* Fe3AlGe (10-11) in R-3m, No. 166, film thickness 8.4 Å: DFT-r2SCAN net spin moment 1.43 Bohr magnetons per atom
* ordered CoGa0.8Al0.2 (101) in P4/mmm, No. 123, film thickness 11.1 Å: DFT-r2SCAN (remark: doubtful) net spin moment 0.25 Bohr magnetons per atom
* In2AlSb3 in Pmmn: DFT-PBEsol V/N 25.7 Å^3/atom
* MgMn2F6 (0001) in R-3, No. 148, film thickness 5.1 Å: HSE12 valence band maximum below the vacuum level 8.43 eV
* Ca3NiIn3Ge2 in P-62m, (10-10) surface, 18.9 Å film: DFT-PBEsol electron work function 3.31 eV
* CoPdNi2Te6 in R3, No. 146: DFT-r2SCAN (remark: doubtful: it relaxed to a cell whose proportions differ from the given one's by over 8%) near-Fermi-level density of states (DOS, window half-width ≈ 0.4 eV) 0.599 states/eV per atom
* L12 AgCu3: DFT-PBEsol reflectance (589 nm) 65.67 %, refractive index n (λ = 589 nm) 1.181, absorption index k at 589 nm 3.000, absorption index k at 193 nm 1.394
* TaB in Cmcm, No. 63, Zr_Ta, substituted fraction x = 1/14: optB88-vdW near-Fermi-level density of states (DOS, window half-width ≈ 0.4 eV) 0.199 states/eV per atom